Computed values

Compound, Symmetry, System, Method, Remark, Result, experiment
Cs4F2ICl, P4/m, -, SevenNet-l3i5 (machine-learned potential), -, bulk modulus B_0 13 GPa, -
HfTiS2Se2, P3m1, "P substituting for Se (next to 3 Hf), 1 in 8", PBEsol, doubtful, total spin magnetic moment of the cell 0.000 Bohr magnetons; largest local spin magnetic moment μ_spin 0.000 Bohr magnetons, -
Ta2As3P, Cm, "neutral Ta vacancy (next to 5 As, 3 P and 1 Ta), 36-atom cell", PBEsol, -, "avg. 1NN radial relaxation around the defect (+ outward, − inward) -0.021 Å; largest displacement of a host atom 0.127 Å", -
ScBSe₃(100) surface, I-4m2, thickness t = 5.4 Å, PBEsol, -, DOS within ~0.2 eV of E_F 0.500 states/eV per atom, -
SnSiO₄(100) surface, P-42₁m, thickness t = 11.3 Å, PBE+D3, -, electron affinity (EA) 5.72 eV, -
CdO, F-43m, "(110) surface, 5.4 Å film", PBEsol, -, valence band maximum below the vacuum level 5.63 eV, -
NaCuSe(100) surface, P4/nmm, thickness t = 10.1 Å, revPBE, -, electron affinity (EA) 3.16 eV, -
SrLaCuBO₅, P4bm, -, r2SCAN, -, DOS within ~0.4 eV of E_F 0.096 states/eV per atom, -
hcp titanium(11-20) surface, -, thickness t = 10.3 Å, PBEsol, doubtful: it includes the strain energy of another functional's geometry, surface energy 2.24 J/m², Ti (P63/mmc): mean surface energy = 1.7 J/m²
Cd₂HgSeTe₂(11-20) surface, P3m1, thickness t = 6.8 Å, PBEsol, -, valence band maximum below the vacuum level 5.23 eV, -
Ag, I4/mmm, -, PBE, -, cell length a 2.936 Å; length of lattice vector c 4.134 Å; D_calc 10.06 g/cc; average nearest-neighbor distance ⟨d_NN⟩ 2.929 Å; mean bond length at the Ag site for 12-fold coordination 2.931 Å, "Ag (phase not stated): density = 10.5 g/cm³ (293 K, cubic)"
Ga₂AlAs₃(010) surface, Cmc2₁, thickness t = 10.4 Å, r2SCAN, -, average nearest-neighbor distance ⟨d_NN⟩ 2.417 Å; film thickness measured between the outermost atomic centers 8.593 Å; shortest nearest-neighbor distance 2.357 Å, -
Na₃BN₂, P2₁/c, -, PBE0@PBE, -, theoretical largest energy gap near the Fermi level 3.596 eV; theoretical E_LUMO − E_HOMO 3.596 eV, -
AlIn₂GaPAs₃, Pm, -, PBEsol, -, mean bond length at the In site for 4-fold coordination 2.588 Å; mean bond length at the Al site for 4-fold coordination 2.457 Å, -
fluorite-type cobalt disilicide(110) surface, Fm-3m, thickness t = 3.8 Å, PET-MAD-S 1.6 (machine-learned potential), -, surface energy 1.80 J/m², -
MoW₂O₉, P-3m1, -, PBEsol, doubtful: the gap is so narrow that the bands may be inverted, electron band mass 0.22 m₀, -
Al₂NP(11-20) surface, P3m1, thickness t = 6.9 Å, HSE06, -, valence band maximum below the vacuum level 5.79 eV, -
CdInAlO₄, Imma, "Tl_Cd, substituted fraction x = 1/4", LDA, doubtful: it includes the strain energy of another functional's geometry, substitution energy 1.44 eV, -
GeSb₂S₂Te₂, R3m, -, r2SCAN+rVV10, -, theoretical E_LUMO − E_HOMO 0.071 eV, -
TeSe, P4/mmm, -, PBEsol, -, theoretical band gap E_g 0.00 eV, "Se0.5Te0.5 (alloy, P3121): optical gap = 0.75 eV (approximate, nominal composition, optical absorption)"
Sb4S3Te3, Cm, -, r2SCAN+D4, -, direction-averaged hole mass m_h (harmonic mean) 0.134 m₀, -
Si₃CGe₂, Cm, -, GFN1-xTB (tight binding), -, DOS within ~0.4 eV of E_F 0.074 states/eV per atom, -
MoNbTe₄, P-6m2, "vanadium-on-Mo substitution, substituted fraction x = 1/4", LDA, doubtful, DOS within ~0.4 eV of E_F 0.570 states/eV per atom, -
L11 NiCu(10-10) surface, -, thickness t = 5.0 Å, PBEsol, -, E_vac − E_F 4.83 eV, -